| Compound | Space group | Method | Remark | Result |
|---|---|---|---|---|
| Al4BAs4Sb | R3m | SevenNet-0 (machine-learned potential) | - | elastic constant C44 23.39 GPa; Poisson's ratio (Hill average) 0.315; Vickers hardness (empirical estimate) 4.208 GPa; longitudinal speed of sound in a polycrystal 5.100 km/s; transverse speed of sound in a polycrystal 2.649 km/s; elastic Debye temperature 312.2 K |
| Ba2AuO2I | R-3m | PET-OMAD-S (machine-learned potential) | - | elastic constant C44 8.87 GPa; Poisson's ratio (Hill average) 0.371; longitudinal speed of sound in a polycrystal 2.924 km/s; transverse speed of sound in a polycrystal 1.324 km/s; elastic Debye temperature 146.4 K |
| SnB<sub>2</sub>TiS<sub>6</sub> | R-3 | SevenNet-l3i5 (machine-learned potential) | - | elastic constant C44 14.57 GPa; Poisson's ratio (Hill average) 0.304; longitudinal speed of sound in a polycrystal 4.737 km/s; transverse speed of sound in a polycrystal 2.515 km/s; elastic Debye temperature 306.9 K |
| TiAu<sub>3</sub>In<sub>2</sub> | P4/mmm | MACE-MPA-0 (machine-learned potential) | - | elastic constant C44 11.37 GPa; Poisson's ratio (Hill average) 0.436; longitudinal speed of sound in a polycrystal 2.745 km/s; transverse speed of sound in a polycrystal 0.922 km/s; elastic Debye temperature 115.9 K |
| ordered InAs<sub>0.6</sub>Sb<sub>0.4</sub> | R3m | DFT-PBEsol | - | elastic constant C44 20.36 GPa; Poisson's ratio (Hill average) 0.304; Vickers hardness (empirical estimate) 3.345 GPa; longitudinal speed of sound in a polycrystal 3.739 km/s; transverse speed of sound in a polycrystal 1.983 km/s; elastic Debye temperature 210.7 K |
| Be<sub>2</sub>CdZn<sub>3</sub>Se<sub>6</sub> | P3m1 | PET-OMat-S (machine-learned potential) | - | elastic constant C44 25.20 GPa; Poisson's ratio (Hill average) 0.290; longitudinal speed of sound in a polycrystal 4.400 km/s; transverse speed of sound in a polycrystal 2.394 km/s; elastic Debye temperature 281.8 K |
| RbLi2TeF | P4/mmm | DFT-PBEsol | - | elastic constant C44 5.81 GPa |
| LiAgB<sub>2</sub>Te<sub>4</sub> | I-4 | MACE-MPA-0 (machine-learned potential) | doubtful: it relaxed to a cell whose proportions differ from the given one's by over 8% | elastic constant C44 8.92 GPa; Poisson's ratio (Hill average) 0.439; longitudinal speed of sound in a polycrystal 2.707 km/s; transverse speed of sound in a polycrystal 0.894 km/s; elastic Debye temperature 104.8 K |
| zircon LuVO<sub>4</sub> | - | DFT (r2SCAN) | - | elastic constant C44 49.99 GPa; highest zone-centre vibration of the computed cell 923.1 cm⁻¹; Poisson's ratio (Hill average) 0.333; longitudinal speed of sound in a polycrystal 6.033 km/s; transverse speed of sound in a polycrystal 3.016 km/s; elastic Debye temperature 430.2 K |
| PbGe<sub>4</sub>SSe<sub>4</sub> | R3m | PET-OMat-S (machine-learned potential) | - | elastic constant C44 23.16 GPa; Poisson's ratio (Hill average) 0.263; longitudinal speed of sound in a polycrystal 3.226 km/s; transverse speed of sound in a polycrystal 1.830 km/s; elastic Debye temperature 208.4 K |
| C14 Laves phase Na<sub>2</sub>K | - | PET-OMAD-S (machine-learned potential) | - | elastic constant C44 1.42 GPa; Poisson's ratio (Hill average) 0.378; longitudinal speed of sound in a polycrystal 2.876 km/s; transverse speed of sound in a polycrystal 1.274 km/s; elastic Debye temperature 118.9 K |
| ordered Rb<sub>2</sub>S<sub>0.5</sub>Te<sub>0.5</sub> | R-3m | PET-OMat-S (machine-learned potential) | - | elastic constant C44 7.40 GPa; Poisson's ratio (Hill average) 0.304; longitudinal speed of sound in a polycrystal 2.657 km/s; transverse speed of sound in a polycrystal 1.410 km/s; elastic Debye temperature 130.6 K |
| InGeSbTe<sub>3</sub> | P3m1 | DFT-PBEsol | - | elastic constant C44 45.75 GPa; Poisson's ratio (Hill average) 0.241; longitudinal speed of sound in a polycrystal 3.426 km/s; transverse speed of sound in a polycrystal 2.002 km/s; elastic Debye temperature 214.9 K |
| Cu<sub>2</sub>SnSb | R-3m | DFT-PBEsol | - | elastic constant C44 23.12 GPa |
| GaAlNP | P3m1 | hybrid DFT (HSE06) | - | elastic constant C44 58.94 GPa; Poisson's ratio (Hill average) 0.265; Vickers hardness (empirical estimate) 10.19 GPa; longitudinal speed of sound in a polycrystal 7.381 km/s; transverse speed of sound in a polycrystal 4.176 km/s; elastic Debye temperature 558.2 K |
| Al7As4Sb3 | R3m | PET-OMat-S+D3(BJ) (machine-learned potential) | - | elastic constant C44 29.37 GPa; Poisson's ratio (Hill average) 0.278; Vickers hardness (empirical estimate) 4.953 GPa; longitudinal speed of sound in a polycrystal 5.171 km/s; transverse speed of sound in a polycrystal 2.869 km/s; elastic Debye temperature 323.6 K |
| CaZn<sub>2</sub>GaAl | I-4m2 | PET-OMAD-S (machine-learned potential) | - | elastic constant C44 43.70 GPa; Poisson's ratio (Hill average) 0.252; longitudinal speed of sound in a polycrystal 4.787 km/s; transverse speed of sound in a polycrystal 2.756 km/s; elastic Debye temperature 345.0 K |
| CaSn2 | P-3m1 | DFT-PBEsol | - | elastic constant C44 26.01 GPa; Poisson's ratio (Hill average) 0.314; longitudinal speed of sound in a polycrystal 3.448 km/s; transverse speed of sound in a polycrystal 1.794 km/s; elastic Debye temperature 193.8 K |
| AlNb4 | I4/m | PET-MAD-S 1.6 (machine-learned potential) | - | elastic constant C44 53.00 GPa; Poisson's ratio (Hill average) 0.364; longitudinal speed of sound in a polycrystal 5.053 km/s; transverse speed of sound in a polycrystal 2.333 km/s; elastic Debye temperature 299.8 K |
| Mg<sub>2</sub>RhAl<sub>3</sub> | P6<sub>3</sub>/mmc | PET-OMat-S (machine-learned potential) | - | elastic constant C44 46.57 GPa; Poisson's ratio (Hill average) 0.299; longitudinal speed of sound in a polycrystal 6.312 km/s; transverse speed of sound in a polycrystal 3.380 km/s; elastic Debye temperature 437.5 K |
| Ga<sub>3</sub>AlN<sub>3</sub>P | R3m | MACE-MPA-0 (machine-learned potential) | - | elastic constant C44 52.40 GPa; Poisson's ratio (Hill average) 0.270; Vickers hardness (empirical estimate) 9.009 GPa; longitudinal speed of sound in a polycrystal 6.305 km/s; transverse speed of sound in a polycrystal 3.542 km/s; elastic Debye temperature 492.9 K |
| Y<sub>2</sub>PtAg | Fm-3m | DFT-PBEsol | - | elastic constant C44 36.24 GPa; Drude plasma energy (mean over directions) 5.158 eV; resistivity times mean free path, ρλ (mean over directions) 11.10 10⁻¹⁶ Ω m²; Poisson's ratio (Hill average) 0.349; longitudinal speed of sound in a polycrystal 3.940 km/s; transverse speed of sound in a polycrystal 1.899 km/s |
| HfZrSi | P4/nmm | PET-OMat-S (machine-learned potential) | - | elastic constant C44 65.10 GPa; Poisson's ratio (Hill average) 0.358 |
| YAu<sub>2</sub>Tl | Fm-3m | DFT-PBEsol | - | elastic constant C44 36.56 GPa; Poisson's ratio (Hill average) 0.403 |
| Ti<sub>4</sub>CuZn | P4/mmm | PET-OMat-S (machine-learned potential) | - | elastic constant C44 86.61 GPa; Poisson's ratio (Hill average) 0.312; longitudinal speed of sound in a polycrystal 5.519 km/s; transverse speed of sound in a polycrystal 2.885 km/s; elastic Debye temperature 382.4 K |
| HfTiMnNi | P4mm | MACE-MPA-0 (machine-learned potential) | - | elastic constant C44 53.95 GPa; Poisson's ratio (Hill average) 0.320; longitudinal speed of sound in a polycrystal 4.835 km/s; transverse speed of sound in a polycrystal 2.490 km/s; elastic Debye temperature 340.3 K |
| CoPd<sub>7</sub> | I4/mmm | EAM (force field) | - | elastic constant C44 79.58 GPa; Poisson's ratio (Hill average) 0.373; longitudinal speed of sound in a polycrystal 4.855 km/s; transverse speed of sound in a polycrystal 2.183 km/s; elastic Debye temperature 301.7 K |
| SrCaCu<sub>2</sub>Si<sub>2</sub> | P4mm | PET-OMat-S (machine-learned potential) | - | elastic constant C44 35.25 GPa; Poisson's ratio (Hill average) 0.229; longitudinal speed of sound in a polycrystal 4.772 km/s; transverse speed of sound in a polycrystal 2.829 km/s; elastic Debye temperature 339.8 K |
| YPt<sub>5</sub>Te | P4/mmm | PET-OMat-S (machine-learned potential) | - | elastic constant C44 39.09 GPa; Poisson's ratio (Hill average) 0.364; longitudinal speed of sound in a polycrystal 3.702 km/s; transverse speed of sound in a polycrystal 1.713 km/s; elastic Debye temperature 216.5 K |
| NbV2B6 | P6/mmm | PET-OMAD-S (machine-learned potential) | - | elastic constant C44 216.9 GPa; Poisson's ratio (Hill average) 0.191; longitudinal speed of sound in a polycrystal 9.417 km/s; transverse speed of sound in a polycrystal 5.819 km/s; elastic Debye temperature 947.5 K |
| Al<sub>2</sub>SnS | I-42d | PET-MAD-S 1.6 (machine-learned potential) | - | elastic constant C44 32.16 GPa; Poisson's ratio (Hill average) 0.284; longitudinal speed of sound in a polycrystal 4.863 km/s; transverse speed of sound in a polycrystal 2.672 km/s; elastic Debye temperature 304.8 K |
| Hf<sub>5</sub>Hg | P4/mmm | MACE-MPA-0 (machine-learned potential) | - | elastic constant C44 57.27 GPa; Poisson's ratio (Hill average) 0.339; longitudinal speed of sound in a polycrystal 3.383 km/s; transverse speed of sound in a polycrystal 1.670 km/s; elastic Debye temperature 199.2 K |